Task: estimate the MACE-MPA-0 (machine-learned potential) result for RbCuCl3 in I4/mmm.
Answer: elastic stiffness coefficient c11 35.09 GPa, elastic stiffness coefficient c12 11.15 GPa, elastic stiffness coefficient c13 4.88 GPa, elastic stiffness coefficient c33 28.76 GPa and elastic stiffness coefficient c44 7.87 GPa

Task: estimate the WC result for Au8SiGeO8 in P-4 (remark: doubtful: it includes the strain energy of another functional's geometry).
Answer: formation energy referenced to the P42/n phases of Au4SiO4 and Au4GeO4 -0.067 meV atom⁻¹

Q: What does r2SCAN meta-GGA give for the (11-20) NiAgCu4Al2 surface in #160 (10.3 Å film)?
A: The workfunction is 4.8 eV.

Q: What does r²SCAN+SOC give for the (110) ZrTiAg surface in #107 (8.7 Å film)?
A: The electronic density of states near the Fermi level (within about 0.2 eV) is 1.309 states/eV per atom.

Task: estimate the OFR2 result for MgIr4NiGa2 in #123.
Answer: electronic density of states near the Fermi level (within about 0.4 eV) 0.512 states/eV per atom, spin polarization around the Fermi energy -17.80 % and maximum site-projected spin moment 0.941 Bohr magnetons

Q: What does TASK give for an isolated sheet of CoAsO4 in #12 (2 layers)?
A: The theoretical VBM–CBM gap is 1.9 eV.

Q: What does GW (G₀W₀@PBEsol) give for an isolated sheet of GeBi2S2Te2 in #160 (1 layer)?
A: The theoretical direct band gap is 1.516 eV.

Task: estimate the r2SCAN meta-GGA result for a neutral Au monovacancy (VAu) in Au2Cu2Sn in #127 (30-atom cell).
Answer: average outward breathing displacement of the defect's nearest neighbours 0.056 angstrom and largest displacement magnitude among host-lattice atoms 0.240 angstrom

Task: estimate the HSE06 hybrid DFT result for the (010) Hf3NbCN2 surface in #44 (6.8 Å film) (remark: doubtful: it includes the strain energy of another functional's geometry).
Answer: E_surf 1.5 J/m2

Task: estimate the r2SCAN meta-GGA result for the (110) Mg2IrZn2 surface in #15 (8.5 Å film).
Answer: theoretical VBM–CBM gap 0.0 eV

Task: estimate the optB86b-vdW result for Ta substituting for Y in YB4 in P4/mbm (1 in 8).
Answer: electronic density of states near the Fermi level (within about 0.4 eV) 0.135 states/eV per atom

Q: What does HSE06 hybrid DFT give for the (010) CoPS surface in #14 (13.4 Å film) (remark: doubtful: it includes the strain energy of another functional's geometry)?
A: The E_surf is 1.5 J/m2.

Task: estimate the r2SCAN meta-GGA result for the (11-20) Co4PtNi3 surface in #160 (3.8 Å film).
Answer: workfunction 4.6 eV

Task: estimate the sX-LDA result for a (010) film of HgGa2Se2 (about 9 Å thick ({11-20} on the underlying hexagonal axes), with Te for the outermost Se).
Answer: EA 4.2 eV

Q: What does r2SCAN meta-GGA give for Zn replacing Ga (ZnGa) (site 4 of 8) in ordered GaAs0.5Sb0.5 in #8 (1 in 24)?
A: The substitution energy is 0.4 eV.

Q: What does r²SCAN+SOC give for Zr4NbZn5 in #123?
A: The electronic density of states near the Fermi level (within about 0.2 eV) is 0.469 states/eV per atom.

Q: What does DFT (PBEsol) give for a (110) film of Sc4RhGa3 (about 9 Å thick, with Sn for the outermost Ga)?
A: The workfunction is 4.2 eV.

Task: estimate the HSE06 hybrid DFT result for the (001) surface of FeAuZn in P4/nmm (9.5 Å film).
Answer: theoretical VBM–CBM gap 0.0 eV

Q: What does r2SCAN meta-GGA give for ordered Ga0.4Al0.6Sb0.4P0.6 in #8?
A: The volume is 24 A^3/atom.

Q: What does DFT (PBEsol) give for neutral Cu on the Al site (CuAl) in Sc4Ag2CuAl in #166 (32-atom cell)?
A: The electronic density of states near the Fermi level (within about 0.4 eV) is 0.915 states/eV per atom.

Q: What does MACE-MPA-0 (machine-learned potential) give for neutral interstitial La (La_{i}) in La6GeBi2Te3 in #12 (36-atom cell, from the pure elements)?
A: The E_form is 2.7 eV.

Task: estimate the DFT (PBEsol) result for W replacing vanadium (W_{V}) (8-fold site) in V3Mn4Si in #166 (1 in 12).
Answer: electronic density of states near the Fermi level (within about 0.4 eV) 0.637 states/eV per atom, spin polarization around the Fermi energy -20.30 %, cell spin magnetic moment 2.754 Bohr magnetons and maximum site-projected spin moment 0.419 Bohr magnetons

Task: estimate the r2SCAN meta-GGA result for neutral Ni on the Ti site (NiTi) in Ti2MoNi9 in #123 (48-atom cell).
Answer: average outward breathing displacement of the defect's nearest neighbours -0.015 angstrom and largest displacement magnitude among host-lattice atoms 0.061 angstrom

Q: What does r2SCAN meta-GGA give for the (010) Yb2OS2 surface in #14 (6.7 Å film) (remark: 4f levels left out)?
A: The IP is 6.2 eV.

Q: What does HSE06 hybrid DFT give for the (11-20) surface of SrNiCu2 in R-3m (8.2 Å film)?
A: The electronic density of states near the Fermi level (within about 0.2 eV) is 0.320 states/eV per atom.

Q: What does SCAN give for neutral interstitial N (N_{i}) in Mn6N in #12 (28-atom cell, Mn-rich) (remark: doubtful: it includes the strain energy of another functional's geometry)?
A: The E_form is -2.1 eV.

Task: estimate the MS0 result for the (11-20) Zr4SnC2Sb surface in #187 (5.1 Å film) (remark: doubtful: it includes the strain energy of another functional's geometry).
Answer: E_surf 1.9 J/m2

Task: estimate the PET-OMAD-S+D3(BJ) (machine-learned potential) result for Mg6SeS5 in Pm.
Answer: G_Hill 14.84 GPa, VRH Young's modulus 41.00 GPa, highest Γ-point phonon frequency of the simulation cell 372.1 cm⁻¹, formation energy referenced to the R3m phases of MgSe and MgS 3.930 meV atom⁻¹, VRH Poisson's ratio 0.381 and v_L (polycrystal) 5.700 km/s

Q: What does SCAN+rVV10 give for the (001) TiGa surface in #141 (4.8 Å film) (remark: doubtful: it includes the strain energy of another functional's geometry)?
A: The E_surf is 1.8 J/m2.

Q: What does HSE06 hybrid DFT give for the (010) Pt2Au2Cu3 surface in #2 (10.7 Å film) (remark: doubtful)?
A: The workfunction is 5.1 eV.

Task: estimate the HSE06 hybrid DFT result for the (101) Fe2Ge surface in #139 (11.3 Å film).
Answer: theoretical VBM–CBM gap 0.0 eV

Q: What does r2SCAN meta-GGA give for a neutral Tl monovacancy (VTl) in TlBi2Cl7 in #2 (40-atom cell)?
A: The cell spin magnetic moment is 1.002 Bohr magnetons and the maximum site-projected spin moment is 0.303 Bohr magnetons.